Computed values

r2SCAN+rVV10 run on TaPt2 in Cmcm finished: electronic density of states near the Fermi level (within about 0.2 eV) = 0.349 states/eV per atom